formula, symmetry, system, method, result
La2UO6, Immm, -, r2SCAN shifted to the HSE06 gap, refractive index n_a at 589 nm 2.37; real part of the refractive index for E ∥ b at 589 nm 2.34; refractive index n_c at 589 nm 2.38
CaP3, C2/m, -, r2SCAN meta-GGA, shear modulus G 27.9 GPa; Young modulus 71.9 GPa; Poisson's ratio ν 0.29; density ρ 2.71 g/cm^3; bulk modulus 55.6 GPa; A^U 3.6
YAg5, C2/m, -, r2SCAN meta-GGA, unscreened plasma energy of the conduction electrons 5.37 eV; smallest eigenvalue of the unscreened plasma frequency tensor 4.81 eV; position of the lowest plasmon resonance 9.13 eV; quasi-static Q_LSPR (−ε_1/ε_2) at 633 nm 0.78; solar energy absorption of an opaque layer 33 %; T_lum (film thickness 10 nm) 43 %
LaRuGeF, P4/nmm, Mössbauer signal from 99Ru nuclei, r2SCAN meta-GGA, isomer shift at Ru nuclei with respect to a metallic Ru absorber -0.41 mm/s; Ru quadrupole coupling constant 0.62 mm/s; principal component of the electric field gradient at the ruthenium site 7.99 ×10²¹ V/m²; Ru quadrupolar asymmetry parameter η_Q 0.00